Calculated properties

compound; space group; case; method; remark; result
gaseous SnMe2(tBu); -; name: (tert-butyl)dimethyltin; G0W0@ωB97X-D3(BJ)//ωB97X-D3(BJ); not checked against measurements; "vertical ionization energy from occupied level 13 (counted from the HOMO, degenerate levels as one) 15.0 eV; vertical ionization energy from occupied level 14 (counted from the HOMO, degenerate levels as one) 15.8 eV; vertical ionization energy from occupied level 15 (counted from the HOMO, degenerate levels as one) 18.0 eV; vertical ionization energy from occupied level 16 (counted from the HOMO, degenerate levels as one) 21.8 eV; vertical ionization energy from occupied level 17 (counted from the HOMO, degenerate levels as one) 22.2 eV; vertical ionization energy from occupied level 18 (counted from the HOMO, degenerate levels as one) 25.1 eV"
V₂N (divanadium nitride); P3̄1m; Au incorporated on the vanadium sublattice (Au_V), rich limits set by the pure elements or spontaneous vacancies, ignoring other compounds; optB86b-vdW on r2SCAN geometries; not checked against measurements; "solution energy of Au under V-rich conditions, relative to bulk Au 4.34 eV; solution energy of Au under N-rich conditions, relative to bulk Au 2.69 eV"
anatase (titanium dioxide); -; Mg incorporated on the Ti sublattice (MgTi), net spin 2 μB at charge +2 and 1 μB at charge +1; DD-r2SCAN; "the same atoms are lower as another defect; the host itself traps this carrier about as well"; "trap level E_t − E_v (2+/1+) 0.79 eV; trap depth E_c − E_t (2+/1+) 3.18 eV"
W₂C (ditungsten carbide); P3̄1m; In diffusion via vacancies, on W's site, paired with a vacancy of W; r²SCAN; "not checked against measurements; the host rearranges differently round the pair and the lone vacancy"; impurity–vacancy binding energy (positive if attractive) 0.89 eV
OsSi (osmium monosilicide); Pm3̄m; freestanding NW (wire axis ∥ [110], D = 0.79 nm), 16 atoms per repeat, as Os8Si8; RPBE on rescaled r2SCAN geometries; -; electronic density of states at the Fermi energy, N(E_F) 0.766 states/(eV atom)
Ru₂Al₃; I4/mmm; Cr incorporated on the Ru sublattice (CrRu), rich limits set by the pure elements or spontaneous vacancies, ignoring other compounds; optB86b-vdW on r2SCAN geometries; not checked against measurements; "solution energy of Cr under Ru-rich conditions, relative to bulk Cr 1.54 eV; solution energy of Cr under Al-rich conditions, relative to bulk Cr -0.13 eV"
HF-mediated oxidation of the Si-Si linkage of cluster SiH(OH)₂-SiH₃ (silicon model) by peracetic acid in H2O; -; 3 further explicit waters, etchant at 1 mol/L, its parts already together, multistep oxidation; r2SCAN-D4/SMD//B3LYP-D4; this method missed its lab check; "Δ‡G at 25 °C (greatest increase from the reactants or any preceding local minimum) 51.7 kJ mol⁻¹; log10(k_Eyring/s⁻¹) per bond at 25 °C with 1 mol/L pre-associated etchant 3.7"
GaN(101̄0) surface with one NH₂ on every surface Ga atom and one H on every surface N atom; -; etch step *Ga + *NH2 + HF(g) + NH3(g) → *Ga-F + NH3(g) + NH3(g) (HF turning NH2 into NH3, with NH3 as the proton's relay), 0.99 nm² cell; r2SCAN+rVV10; "not checked against measurements; a barrierless path may exist; a higher saddle may lie on the way; the saddle covers only a later part of the step"; "E_TS − E_intermediate 0.39 eV; ΔE_TS vs. isolated reactants -1.20 eV; overall energy barrier (largest increase from any state to a subsequent one, including desorption) 0.66 eV"
Ni(dmap)2 adsorbed on Ni/Si-terminated NiSi(111) precovered with 10.4 O per nm²; -; 1.54 nm² cell, dmap: 1-dimethylamino-2-propoxide; r2SCAN+rVV10//rev-vdW-DF2; "the same calculation in rev-vdW-DF2 missed its lab check on clean surfaces; the surface itself rearranges; the layer rearranges into a lower form than its reference; an adsorbed state may be short-lived; the layer has a lower arrangement that the search missed; may include a further rebuilding of the surface; the clean surface was searched harder than the layer; it binds differently on the clean surface"; adsorption energy relative to that on the clean surface (positive = destabilized) 1.37 eV
α-cristobalite SiO2(101) with 4.9 single silanols per nm²; -; gain peak (mostly the symmetric C-H stretch of CH3 bonded to Hf) in the infrared difference spectrum (after less before, reacting groups only, field normal to the surface, 20 cm-1 line width) of the step O-H* + HfCp2Me2 → O-Hf(C5H5)2Me* + CH4, 1.6 nm² cell; r2SCAN+rVV10; "not checked against measurements; the product may have lower forms"; gain in integrated IR intensity per cell, taken as that of one line of matching height 3.7 km/mol
ordered Mg₀.₁₂₅Zn₀.₈₇₅Se; F4̄3m; interstitial B atom (Bᵢ), an ordered alloy; r²SCAN; the guest may have taken a host atom's site; r_min(B–Se), charge state q = +3 2.10 Å
SiO₂ on Si(001); -; Si dangling bond (backed by three Si, a centre of the Pb family) near the interface, 0.9 Å into the Si from interface 1, total charge 0, reaction: Si-H + H′2 → Si-H′ + HH′; HISS + transition-state theory with a kT/h prefactor; "one path at one site in one model; the same calculation in HSE06 missed its lab check"; "log₁₀ of the forward reaction rate (s⁻¹) including zero-point energy at 125 °C -22.9; log₁₀ of the forward reaction rate (s⁻¹) including zero-point energy at 400 °C -8.1; log10 k_−1 (k_−1 in s⁻¹, reverse step, ZPE-corrected) at 125 °C -21.2; log10 k_−1 (k_−1 in s⁻¹, reverse step, ZPE-corrected) at 400 °C -7.0"
short-circuited TiN(111)/HfO₂(001)/TiN(111) capacitor with a polar Pca2_1 film and Ti-terminated electrodes; -; 8 cation planes thick, rock-salt TiN strained to fit the film, abrupt single-domain model, polarization counted from cubic fluorite, with 1/2 O added and 1/2 H added for each outermost cation at its top interface, at the top electrode; LDA on r2SCAN+rVV10 geometries; "the same calculation in r2SCAN+rVV10 missed its lab check; includes any change in the interface's bonding"; electron barrier change ΔΦ_n upon polarization switching (away from the electrode minus toward it) -0.09 eV
amorphous ternary oxide containing gallium and zinc in a mole ratio of 2 to 1; -; Ga atom (bonded to 4 O at 1.83 to 1.90 Å) (the 3rd highest in coupling of 3 such), defect-free, quenched sample 6; r²SCAN; "such values missed their lab check; a learned potential made the glass"; "⁷¹Ga NMR quadrupolar coupling parameter C_Q -16.1 MHz; EFG tensor asymmetry 0.28"
second transition state in the aqueous cleavage of the Si-H bond of SiH(NH2)2-H (a cluster model of hydrogen-rich nitride or polysilazane) by HF2⁻; -; "3 further explicit waters, etchant at 1 mol/L, associative path; at this point: Si-O forms and 2 H transfers"; ωB97M-V/SMD//B3LYP-D4; -; "Si-H WBO (bond to leaving group) 0.78; partial charge on the central Si from IAO population analysis 1.32 e; leaving H atom charge (IAO) -0.28 e; Wiberg index for the partially formed Si-O bond 0.30"
amorphous ternary oxide containing indium and zinc in a mole ratio of 1 to 3; -; "Zn atom (bonded to 4 O; 3.30 Å from the defect) at interstitial H (charge -1; as a hydroxyl; nearest metals Zn at 2.4 Å, Zn at 2.9 Å, In at 2.9 Å, Zn at 2.9 Å and In at 3.0 Å)"; r²SCAN; "not checked against measurements; a learned potential made the glass; it may ionize in a larger cell; metals trap two of the electrons, and in HSE06 such forms are almost never as stable as charge +1; includes a lasting rearrangement of the glass; without the cell's charged background, about 0.2 eV higher per unit of positive charge; with the core hole its sign may differ"; "Zn 1s binding energy shift in the initial-state approximation, relative to the Zn mean in the pristine film -0.04 eV; initial-state zinc 1s core-electron binding energy minus that of the same atom without the defect 0.01 eV"